Computed values

With vdW-DF2, we obtain for In5GaN4As2 (P1, No. 1) (remark: doubtful: it includes the strain energy of another functional's geometry) an energy of mixing from In3N2As and Ga3N2As in the Imm2 structure of 16.97 meV/atom.